Formula  Space group  Functional  Seebeck coefficient with 10¹⁹ electrons per cm³ at 600 K by AMSET [μV/K]  Rate at which polar phonons scatter electrons in the pure crystal at 600 K [per ps]  Share of polar phonons in the pure crystal's scattering of electrons at 600 K [%]  Conductivity with 10¹⁹ electrons per cm³ at 600 K by AMSET [S/cm]
Al2SnTe (aluminum tin telluride)  No. 122  AMSET without the carriers' screening of phonons (r2SCAN's bands fitted to HSE06's, with spin-orbit coupling)  -411  30.5  81  115